- Ir(C5H7O2)3 adsorbed on Si-modified Ir(111) (15.5 Si adatoms per nm²), 1.61 nm² cell, acac: acetylacetonate: RPBE//rev-vdW-DF2 (remark: the same calculation in rev-vdW-DF2 missed its lab check on clean surfaces) adsorption energy (negative if bound) 0.25 eV
- arsenic atom replacing tin in a free-standing 1T-SnS2 monolayer: rev-vdW-DF2 (remark: such values missed their lab check) transition level above valence band (+2/+1) -0.88 eV, transition level below conduction band (+2/+1) 2.36 eV, transition level relative to the vacuum level (+2/+1) -7.83 eV, transition level above valence band (+1/0) 0.25 eV, transition level below conduction band (+1/0) 1.23 eV, transition level relative to the vacuum level (+1/0) -6.69 eV
- InGaZnO4 in the amorphous state, In atom (neighbours O at 2.07, 2.12, 2.13, 2.14 and 2.36 Å; nearest metal Zn at 3.20 Å; 2.57 Å from the defect) at an O vacancy (charge +2; the missing O was bonded to 1 In, 1 Ga and 1 Zn; nearest metals Zn at 2.3 Å, In at 2.6 Å, Ga at 2.7 Å, Zn at 3.2 Å and In at 3.4 Å): HSE06 on r2SCAN geometries (remark: such values missed their lab check, which had only other elements; a learned potential made the glass) quadrupole coupling C_Q of ¹¹⁵In -162 MHz, field-gradient asymmetry η 0.70
- monoclinic HfO2 in P21/c, #14, vacancy-Mg pair (VO–MgHf), charge -1, spin 1/2, on the O site with 3 Hf at a mean 2.08 Å, about C1 symmetry, nucleus: Mg with 6 O at 2.03 to 2.33 Å, part of the defect, 4.15 Å from the atom with the most spin: hybrid DFT (HSE06) quadrupole coupling eQVzz/h of ²⁵Mg 8.01 MHz, field-gradient asymmetry η 0.16, net spin on the atom (in its Voronoi cell) 0.068 electrons, net s spin on the atom (in its PAW sphere) 0.002 electrons, net p spin on the atom (in its PAW sphere) 0.002 electrons, net d spin on the atom (in its PAW sphere) 0.001 electrons
- B at the bcc Mo Σ5(001) twist boundary, interstitial site, solute coverage 2.01 atoms/nm²: r2SCAN + Landauer transport (remark: this method missed its lab check on pure metals' clean boundaries; may not be converged) specific resistance added to the clean boundary's 0.18 fΩ m², specific resistance 1.30 fΩ m², mean electron reflection probability 61.6 %, Landauer conductance per area 0.4746 ×10¹⁵ S/m²
- rutile GeO2 in P42/mnm, vacancy of O, charge +1, spin 1/2, about C2v symmetry, nucleus: Ge with 6 O at 1.87 to 1.91 Å, 3.42 Å from the atom with the most spin, mean of 4 alike: hybrid DFT (HSE06) (remark: this charge is never the stable one; the isotropic part lacks core polarization) isotropic ⁷³Ge hyperfine coupling a -10.6 MHz, axial ⁷³Ge hyperfine coupling b (A∥ = a + 2b) -0.27 MHz
- thermal ALD of WSi2 on Si-terminated tetragonal WSi2(112) using WOCl4 and then SiH3CH3, doses: 10 Pa for 2 s then 100 Pa for 10 s, with 5 s purges: a mean-field microkinetic model on r2SCAN+rVV10//rev-vdW-DF2 (worse than guessing on published processes) (remark: this model missed its lab check; some by-products' volatility is assumed; saturation is unsure, as dense layers rebuild the surface; no growth of WSi2, with solid SiO2 favoured; that may be false, as this functional puts deposition too far uphill) net Si growth per cycle (100 °C) 0.00 atoms/nm², net W growth per cycle (100 °C) 0.00 atoms/nm², net Si growth per cycle (200 °C) 0.00 atoms/nm², net W growth per cycle (200 °C) 0.00 atoms/nm², net Si growth per cycle (400 °C) 0.00 atoms/nm², net W growth per cycle (400 °C) 0.00 atoms/nm²
- amorphous In-Zn oxide (In:Zn = 1:3), O atom (bonded to 1 In and 3 Zn at 1.98 to 2.20 Å), defect-free, quenched sample 2: r2SCAN with semicore states (remark: such values missed their lab check; a learned potential made the glass) quadrupole coupling C_Q of ¹⁷O -4.39 MHz
- OH coadsorbed with acac on Rh(111) (acac preadsorbed at 1.9 nm⁻²), 1.57 nm² cell, acac: acetylacetonate: rev-vdW-DF2 shortest bond from adsorbate O to surface Rh 2.12 Å, O-H bond length within the adsorbate 0.99 Å
- bare TiN(100) surface, etch step *Ti + *NH2 + HCl(g) → *Ti-Cl + NH3(g) (HCl turning NH2 into NH3; once the site has reacted with 2 HCl), A = 1.16 nm² per surface cell: r2SCAN+rVV10 (remark: its electronic state is in doubt) zero-point correction to the adsorption energy before reaction -0.03 eV
- Si in Fd-3m, #227, under [110] uniaxial compressive stress: DFT (r2SCAN) volume change (at 12% compressive strain) -7.6 %, volume change (at 14% compressive strain) -8.9 %, volume change (at 15% compressive strain) -9.3 %, volume change (at 16% compressive strain) -9.7 %
- step in which adsorbed CCHCHC and adsorbed O react to give adsorbed CCHCC and adsorbed OH on Co(0001): harmonic transition-state theory on r2SCAN+rVV10//rev-vdW-DF2 (remark: the same calculation in rev-vdW-DF2 missed its lab check on barriers; its magnetic state may differ from rev-vdW-DF2's) log10 of the forward rate constant in s⁻¹ (200 °C, per site at unit coverages) -2.3, log10 of the forward rate constant in s⁻¹ (300 °C, per site at unit coverages) 0.4, log10 of the forward rate constant in s⁻¹ (400 °C, per site at unit coverages) 2.4, log10 of the backward rate constant in s⁻¹ (300 °C, per site at unit coverages) 0.6
- amorphous In-Ga-Zn oxide (In:Ga:Zn = 4:2:3), O atom (bonded to 3 In and 1 Zn; 3.50 Å from the defect) at interstitial H (charge -1; as H on metal; nearest metals In at 1.8 Å, Zn at 2.3 Å, In at 2.8 Å, Zn at 3.0 Å and Zn at 3.1 Å): DFT (r2SCAN) (remark: not checked against measurements; a learned potential made the glass; usually not the lowest form at this charge; without the cell's charged background, about 0.2 eV higher per unit of positive charge; with the core hole its sign may differ) initial-state O 1s binding-energy shift (relative to its element's mean in the defect-free film) 0.45 eV, initial-state O 1s binding-energy shift (relative to the same atom without the defect) 0.16 eV
- gaseous RuMeCl2, name: dichloro(methyl)ruthenium: r2SCAN-D4//ωB97X-D3(BJ) (remark: not checked against measurements) vertical ionization energy 8.89 eV, vertical electron affinity 2.19 eV, adiabatic electron affinity 2.32 eV, anion vertical detachment energy 2.45 eV
- CHCHCHCCH* → CHCHCCH* + CH* step on the Si-terminated IrSi(011) surface, indexed with b < a < c: harmonic transition-state theory on RPBE//rev-vdW-DF2 log10 of the forward rate constant in s⁻¹ (200 °C) -2.3, log10 of the forward rate constant in s⁻¹ (300 °C) 0.5, log10 of the forward rate constant in s⁻¹ (400 °C) 2.4, log10 of the backward rate constant in s⁻¹ (300 °C, per site at unit coverages) 5.9
- OH-covered a-SiO2 with 4.1 OH nm⁻², reaction O-SiH(NMe2)2* + H2O → O-SiH(NMe2)(OH)* + HNMe2 (co-reactant's ligand exchange; following O-H* + SiH(NMe2)3 → O-SiH(NMe2)2* + HNMe2; the grafted Si is bonded to one O of the surface), lateral cell area of 1.45 nm²: RPBE//r2SCAN+rVV10 (remark: not checked against measurements; one patch of a glass that a learned potential made) adsorption energy before reaction (negative if bound) -0.10 eV, reaction energy (from the separated reactants to the separated products) -0.71 eV
- arsenic dangling-bond site (2 Ga + 1 In back bonds) with extra H near the interface that Al2O3 forms with the (110) surface of In0.5Ga0.5As, 1.0 Å into the In0.5Ga0.5As from interface 2, lower (110) face of In0.5Ga0.5As against Al2O3: HISS (remark: one site in one model; one charge is only metastable; a lower structure may be missing; the same calculation in HSE06 missed its lab check) transition level above valence band of In0.5Ga0.5As (0/-1) 1.56 eV
- amorphous MoO3 surface bearing 4.1 OH groups per square nanometer, a model of the native oxide on Mo metal, reaction C2H5O* → C2H4 + OH* at a full inhibitor layer of ethanol (bound by EtOH + OH* → C2H5O* + H2O; 3.4 per nm²), slab cell with a surface area of 1.46 nm²: transition-state theory on HSE06-D3(BJ)//r2SCAN+rVV10 (remark: r2SCAN+rVV10 missed its lab check on layers' densities and losses; from a constrained structure, not a true saddle; one patch of a glass that a learned potential made; the loss may only thin the layer; with estimated vibrations) log10 of the net rate per site in s⁻¹, ignoring competing reactions (150 °C) -5.8, log10 of the net rate per site in s⁻¹, ignoring competing reactions (250 °C) -2.1, log10 of the net rate per site in s⁻¹, ignoring competing reactions (350 °C) 0.4, log10 of the net rate per site in s⁻¹, ignoring competing reactions (450 °C) 2.2
- a-Si3N4 with 4.3 NH2/nm² and 4.3 NH/nm², reaction C5HF6O2* + H* → Hhfac at a full inhibitor layer of hexafluoroacetylacetone (enol) (bound by Hhfac + NH2* → C5HO2F6* + NH3; 1.7 per nm²), slab cell with a surface area of 1.16 nm²: ωB97M-V//r2SCAN+rVV10 (remark: r2SCAN+rVV10 missed its lab check on layers' densities and losses; its edge-sharing tetrahedra may be unusually reactive; one patch of a glass that a learned potential made; the slab has a lower form) activation barrier 3.95 eV, reaction energy (to the adsorbed products) 3.51 eV, reaction energy (to the separated products) 4.38 eV, desorption energy of the gaseous product 0.87 eV
- Ga substituting for one Al atom at a depth of 2.5 Å in Al/Sc-terminated Al3Sc(111): rev-vdW-DF2 (remark: this method missed its lab check on pure metals) substitution energy (Ga taken from gaseous GaH3 minus 3/2 H2, Al returned to solid Al) -1.62 eV, segregation energy (from the like site 4.9 Å deep, negative if this site is favored) -0.03 eV
- C-doped polar orthorhombic Hf0.5Zr0.5O2 (Pca2₁) with C on 3.12% of cation sites, cell and ions relaxed to zero stress, single Zr16Hf15CO64 SQS cell, single-domain state, 1 along the long axis, 3 along P measured from the fluorite phase: DFT (LDA) (remark: not checked against measurements) elastic constant C44 83 GPa, elastic constant C55 90 GPa, elastic constant C66 124 GPa
- amorphous In-Ga-Zn oxide (In:Ga:Zn = 1:1:2), In atom (neighbours O at 2.06, 2.07, 2.08, 2.17 and 2.23 Å; nearest metal Ga at 3.05 Å; 2.83 Å from the defect) at an O vacancy holding two H (charge +1; as two H on metals; the missing O was bonded to 1 In and 3 Zn; nearest metals Zn at 1.8 Å, Zn at 2.1 Å, In at 2.1 Å, Zn at 2.6 Å and Zn at 3.5 Å): HSE06 on r2SCAN geometries (remark: a learned potential made the glass; this method's Ga and In couplings were 30 to 70% too small in two measured radicals; the isotropic part lacks core polarization; this form is never the stable one in HSE06) isotropic ¹¹⁵In hyperfine coupling -34.1 MHz, principal ¹¹⁵In hyperfine value (smallest in size) -33.5 MHz, principal ¹¹⁵In hyperfine value (middle in size) -33.9 MHz, principal ¹¹⁵In hyperfine value (largest in size) -34.9 MHz
- MeCHO adsorbed on hydroxylated anatase TiO2(001), with 4.7 terminal OH per nm², adsorbed without dissociation, 0.78/nm²: r2SCAN+rVV10 (remark: not checked against measurements; the real surface's reconstruction is left out; at best metastable, as a reacted form is lower in r2SCAN+rVV10) adsorption energy (negative if bound) -0.71 eV
- gaseous Sc(OMe)2, name: dimethoxoscandium: ωB97X-D3(BJ) Sc-O distance (center to ligand) 1.854 Å, O-Sc-O angle 129 degrees